Simulation summary

At the r2SCAN-D4/SMD//B3LYP-D4 with 12 explicit outer waters level, the aqueous half-reaction [MoOF4(OH)]²⁻ + H⁺ + e⁻ ⇌ [MoF4(OH)2]²⁻ (remark: the method's mean absolute error on like measurements is 0.30 V) shows a standard reduction potential vs SHE of -0.54 V.
According to r2SCAN + SOC, spinel CuZr₂S₄ (r2SCAN structure) has a ballistic conductance per area (across the (001) plane) of 0.318 ×10¹⁵ S/m², a ballistic conductance per area (across the (110) plane) of 0.343 ×10¹⁵ S/m² and a ballistic conductance per area (across the (111) plane) of 0.353 ×10¹⁵ S/m².
According to r2SCAN + SOC, Nb3Ga2 [P4/mbm] (r2SCAN structure) has a ballistic conductance per area (across the (001) plane) of 0.565 ×10¹⁵ S/m², a ballistic conductance per area (across the (100) plane) of 0.343 ×10¹⁵ S/m², a ballistic conductance per area (across the (110) plane) of 0.327 ×10¹⁵ S/m², a ballistic conductance per area (across the (101) plane) of 0.520 ×10¹⁵ S/m² and a ballistic conductance per area (across the (111) plane) of 0.487 ×10¹⁵ S/m².
According to HISS, oxygen-site phosphorus in monoclinic InGaZnO₄ [P2/m] (with its cations ordered, on the O site with 3 In + 1 Zn neighbours at a mean 2.12 Å, net spin 1 μB at charge +6 and 0 μB at charge +5) (remark: it has rearranged away from the named sites; one charge is never the lowest (negative U); an unsure charge correction; such barriers missed their lab check, and real ones can be far lower) has a classical capture barrier from the configuration-coordinate curves (electron capture at charge +6) of 1.38 eV, a Marcus capture barrier (electron capture at charge +6) of 0.83 eV, a classical capture barrier from the configuration-coordinate curves (hole capture at charge +5) of 0.01 eV and a Marcus capture barrier (hole capture at charge +5) of 0.01 eV.
At the r2SCAN+rVV10 level, a single Al adatom at a B step (with a triangular microfacet) of Cu(111) (remark: the adatom is metastable, as it's lower once it enters or rearranges the surface) shows an energy at the step's foot relative to the terrace of -0.885 eV.
According to r2SCAN+rVV10, a C atom (in C12H31MoN4; bonded to 3 H and C; C-C 1.54 Å; one of 3 alike) of the adsorbed product of the step O-H* + Mo(NtBu)2(NMe2)2 → O-Mo(NtBu)(NHtBu)(NMe2)2* on α-cristobalite SiO₂(101) slab with single (Q3) silanols at a coverage of 4.9 nm⁻² (coverage 0.61 per nm²) (remark: the product may have lower forms) has a bond length C-H of 1.09 Å and a height above the adsorbate-free surface's top heavy atom of 5.8 Å.
According to r2SCAN on HSE06 geometries, an interstitial hydrogen atom in diamond cubic Si [Fd3̄m] (charge 0, spin 1/2, about D3d symmetry, nucleus: Si with 4 Si at 2.36 Å, 6.64 Å from the atom with the most spin, mean of 2 alike) (remark: this charge is never the stable one; probably depends on the cell's size) has a net spin on the atom (in its Voronoi cell) of 0.001 electrons.
According to transition-state theory on optB88-vdW//r2SCAN+rVV10, Mo(CO)6 adsorbed on a full inhibitor layer of trimethoxy(phenyl)silane (bound by SiPh(OMe)3 → SiC9H13O3* + ½ H2; 1.3 per nm²) on bare Mo(110) (1.54 nm² cell) (remark: not checked against measurements; with estimated vibrations) has a Arrhenius activation energy of molecular desorption (250 °C) of 0.97 eV, a log10 of the rate constant of molecular desorption in s⁻¹ (150 °C) of 9.0, a log10 of the rate constant of molecular desorption in s⁻¹ (250 °C) of 11.2 and a log10 of the rate constant of molecular desorption in s⁻¹ (350 °C) of 12.7.
According to one-shot HSE06 on r2SCAN+rVV10 orbitals and geometries, a free-standing (111) film of 5 cation layers cut from cubic (fluorite, Fm-3m) CeO2 (with 3 H2O taken up on each face per 51 Å² cell) (remark: the same calculation in r2SCAN+rVV10 missed its lab check) has a surface energy (mean of both faces, relative to the crystal and free H2O at 0 K) of 0.24 J/m2 and an energy change from the bare film (per H2O taken up, negative if favorable) of -0.595 eV.
At the ωB97M-V/SMD//B3LYP-D4 level, the Ga-As bond-breaking step in wet etching of GaAs (modeled by the Ga(OH)₂(H₂O)-AsH₂ cluster) by liquid water (no further explicit waters, etchant at 1 mol/L, hydrolysis) (remark: this method missed its lab check; includes the metal's uptake of water; the metal may hold too few waters) shows a Gibbs energy of the reactant complex relative to the separated reactants (25 °C) of 7.5 kJ/mol, a Gibbs energy of the first transition state relative to the separated reactants (2 H transfers, 25 °C) of 98.1 kJ/mol, a Gibbs energy of the intermediate relative to the separated reactants (with the bond whole and no new group other than water on the metal, 25 °C) of 27.1 kJ/mol and a Gibbs energy of the product complex relative to the separated reactants (25 °C) of 17.8 kJ/mol.
According to transition-state theory on r2SCAN+rVV10, the reaction Al-O + HBr → Al-Br + H-O of one molecule with one Al-O bond in Al₂O₃ with an amorphous structure (at one 1.74 Å bond picked as typical, with the attacked Al bonded to 4 O, and the leaving O to 3 Al at angles of 114° and 116° to the bond) (remark: not checked against measurements; a learned potential made the glass; other bonds change too; the highest of 2 saddles; includes the molecule's move from another atom, where it may react more easily; the attacked bond doesn't fully break; a higher saddle may lie on the way; the search may have missed a lower form; no tunnelling or back reaction) has a log10 of the prefactor in s⁻¹ (including the zero-point term, 25 °C) of 14.0, a log10 of the prefactor in s⁻¹ (including the zero-point term, 400 °C) of 13.5 and a log10 of the prefactor in s⁻¹ (including the zero-point term, 900 °C) of 13.4.
At the HSE06 on r2SCAN+rVV10 geometries level, In,Nb-codoped polar orthorhombic HfO₂ (Pca2₁) with 3.12% In and 3.12% Nb on the cation sites (stress-free, one quasi-random Hf30InNbO64 cell, lowest unconstrained path found for polarization reversal in 32 formula units) (remark: not checked against measurements) shows a switching barrier of 69.6 meV per formula unit.
At the PBEsol on HSE06 geometries level, silicon-site iron in 4H-SiC (4H polytype, charge 0, spin 2, on the hexagonal site of Si, about Cs symmetry, nucleus: Fe with 4 C at 1.98 Å, part of the defect and with the most spin) shows a net spin on the atom (in its Voronoi cell) of 3.071 electrons.
According to r2SCAN+rVV10 on rev-vdW-DF2 geometries, an ordered monolayer of the sulfonic acid C8H18O3S (R-SO3H → RSO3* + H*, R = octyl, H* on a surface anion) on bare (1̄11)-oriented monoclinic ZrO₂ surface (remark: this kind of calculation missed its lab check) has a packing density with the lowest energy per molecule (out of 2.25 and 4.51) of 2.25 molecules/nm².
At the r2SCAN+rVV10 level, the reaction TiCl* + F* + SiCl4(g) → TiCl2* + SiFCl3(g) at a top Ti atom (originally bonded to 4 O and 2 F) on fluorinated anatase TiO₂(101) carrying 10.3 F/nm² (1.16 nm² cell) (remark: not checked against measurements; a state may be metastable) shows a reaction energy of the ligand's uptake of -0.16 eV.
According to DFT (LDA), wurtzite Al0.67Sc0.33N with La on 16.7% of the cation sites (stress-free, one quasi-random Al24Sc16La8N48 cell) (remark: the same calculation in r2SCAN+rVV10 missed its lab check) has an electromechanical coupling kt² of 16.1 %.
At the r2SCAN+rVV10//rev-vdW-DF2 level, the reaction Ni(cyclo[C(CHCH3)CHCHCHCH])(EtCp)* → Ni(EtCp)* + cyclo[C(CHCH3)CHCHCHCH]* on Ni(111) (remark: the same calculation in rev-vdW-DF2 missed its lab check; its magnetic state may differ from rev-vdW-DF2's) shows an activation barrier from the adsorbed reactant of 0.47 eV.
According to HSE06-D3//r2SCAN+rVV10, ClF₃ adsorbed on a freestanding MoS₂ monolayer with one S vacancy per 16 top-layer S sites (coverage 0.72 per nm², reacted: split into F2Cl (unbound) and F (on Mo), 1 Cl-F bond opened) (remark: not checked against measurements; other products may be lower) has a reactive adsorption energy from the gas (negative if exothermic) of -3.81 eV.
According to hybrid DFT (HSE06), wurtzite GaN with Zn on 12.5% of the cation sites and Si on 12.5% of the cation sites (stress-free, one quasi-random Ga36Zn6Si6N48 cell, single domain) (remark: not checked against measurements) has an elastic constant C11 of 358 GPa, an elastic constant C12 of 131 GPa, an elastic constant C13 of 98 GPa, an elastic constant C33 of 388 GPa and an elastic constant C44 of 98 GPa.
According to scalar-relativistic CCSD(T), an isolated system of one neutral scandium atom and one neutral iodine atom (lowest electronic state found, relative to the separate atoms) (remark: not checked against measurements) has an interaction energy (2.2 Å apart) of -1.781 eV.
At the a collision-limit estimate on PBE0-D3(BJ) level, the gas-phase reaction Os(PF3)5 → Os(PF3)4 + PF3 (remark: not checked against measurements) shows a log10 of an upper bound on the high-pressure rate constant in s⁻¹ (200 °C) of -5.0, a log10 of an upper bound on the high-pressure rate constant in s⁻¹ (300 °C) of -0.7 and a log10 of an upper bound on the high-pressure rate constant in s⁻¹ (400 °C) of 2.3.
According to DFT (LDA), Pca2₁ HfO₂ with 18.8% Ga on cation sites, compensated by vacancies on 4.69% of O sites (stress-free, one quasi-random Hf26Ga6O61 cell, single domain, axis 1 the long one and 3 along the polarization as counted from fluorite) (remark: not checked against measurements) has a piezoelectric constant d33 of -4.2 pm/V, a piezoelectric constant d31 of 0.6 pm/V, a piezoelectric constant d32 of -1.9 pm/V, a piezoelectric constant d15 of 1.2 pm/V, a piezoelectric constant d24 of 6.7 pm/V and a piezoelectric constant d33,f of a clamped film (along c) of -4.66 pm/V.
According to r2SCAN+rVV10 with PBEsol's Born charges and ε∞, perovskite SrZrO3 with 2 Ba for Sr in 8 formula units (one quasi-random cell, stress-free, space group P21/m, pseudocubic axes a ≤ b ≤ c, single domain at 0 K and fixed strain) (remark: this method missed its lab check) has a mean static permittivity of 37.9, a static permittivity along a of 38.7, a static permittivity along b of 40.6 and a static permittivity along c of 34.3.
According to rev-vdW-DF2, BHOC(CF₃)(CHC(CF₃)(O))* on Rh(111) has a net Bader charge on the adsorbate of -0.59 e, a work function change on adsorption (one adsorbate per 1.57 nm²) of 0.22 eV and a highest harmonic wavenumber of the adsorbate of 3063 cm-1.
According to r2SCAN+rVV10, Ga,Nb-codoped polar orthorhombic Hf₀.₅Zr₀.₅O₂ (Pca2₁) with 12.5% Ga and 12.5% Nb on the cation sites (stress-free, one quasi-random Hf12Zr12Ga4Nb4O64 cell) (remark: not checked against measurements) has a mean optical permittivity of 5.02.
At the B3LYP-D4/C-PCM with no outer waters level, the aqueous [RhCl₂(H₂O)₄]⁺ ion (octahedral, singlet) shows a O-H bond length of the most positive H of 0.975 Å, a zero-point energy of 276.4 kJ/mol and a coordination number of Rh of 6.
According to DD-RSH-CAM, Nb on Ge's site in zinc-blende GeSi [F-43m] (remark: a charge may not be stable; unreliable, as a larger cell changes the relaxation energy greatly) has a mean phonon energy (electron capture at charge 0) of 27 meV.
According to DFT (LDA), a 3-layer stack of WSe2 in AbA CaC AbA stacking (sites lettered from the bottom, anions in capitals) (remark: not checked against measurements) has a spacing between the facing atomic planes of layers 1 and 2 (from the bottom) of 3.083 Å and a spacing between the facing atomic planes of layers 2 and 3 (from the bottom) of 3.083 Å.
According to DFT (r2SCAN), wurtzite ZnO:Mg with 25% cation substitution and Mg columns running along the c axis (stress-free, Zn36Mg12O48 cell) (remark: not checked against measurements) has a longitudinal sound speed along c at open circuit of 6.75 km/s.
At the r2SCAN+rVV10 level, the reaction Mo(NtBu)2(NMe2)2 → MoC12H30N4* (in which the surface's N-Si bond parts; Mo(NtBu)2(NMe2)2 = bis(tert-butylimido)bis(dimethylamido)molybdenum) on amorphous Si₃N₄ with 4.3×10¹⁴ cm⁻² NH₂ and 4.3×10¹⁴ cm⁻² NH (2.33 nm² cell) (remark: one patch of a glass that a learned potential made; the slab has a lower form) shows a N-Si distance at the transition state (a bond that the reaction forms) of 2.44 Å, a N-Si distance at the transition state (a bond that the reaction breaks) of 2.20 Å and a lower bound on the transition state's imaginary frequency of 188 cm-1.
According to a collision-limit estimate on r2SCAN-D4//PBE0-D3(BJ), the gas-phase reaction AlMe3(PH3) → AlMe3 + PH3 (remark: not checked against measurements) has a log10 of an upper bound on the high-pressure rate constant in s⁻¹ (200 °C) of 12.3.
According to HSE06 on r2SCAN+rVV10 geometries, one layer of AlTe, isostructural with monolayer GaSe, placed on one polar layer of α-In₂Se₃ (1×1 on 1×1 cells, the polar layer strained to fit, the polar layer's dipole away from GaSe-type AlTe, which lies on its sixfold side) (remark: not checked against measurements) has a theoretical band gap of 0.51 eV.